r2SCAN meta-GGA predicts that an O vacancy with added 2 H near the interface of amorphous HfO2 on amorphous SiO2 (model 2) (1.0 Å into the amorphous HfO2 from interface 1) (remark: one site in one model; a metastable level in HSE06; the passivant doesn't stay bonded at the defect; the same calculation in HSE06 missed its lab check) has a trap energy ET − EV for the +3/+2 transition, with respect to the a-HfO2 valence band of 0.57 eV.

HSE06 hybrid DFT predicts that H_i near the a-HfO2/a-Al2O3 interface (distance to interface 1 = 2.7 Å, in a-HfO2, CN(O) = 1 at q = +1, CN(Hf) = 2 at q = -1) (remark: one site in one model; a metastable level; the H stays a proton, with its electrons on the stack's own atoms; this method missed its lab check) has a trap energy ET − EV for the 0/-1 transition, with respect to the a-HfO2 valence band of 2.23 eV, a CTL (0/-1) depth below the a-HfO2 CBM of 3.32 eV, a trap energy ET − EV for the 0/-1 transition, with respect to the a-Al2O3 valence band of 2.40 eV and a CTL (0/-1) depth below the a-Al2O3 CBM of 3.04 eV.